DFT results

PBEsol on r2SCAN geometries predicts that the coherent twin boundary with (111) as the twin plane in boron arsenide (BAs) (No. 216) (rotation-type twin, compressed by 3% perpendicular to the fault plane, constant-stress enthalpy including the work term) has an electron potential-energy step across the fault, towards the cation face of -0.040 eV.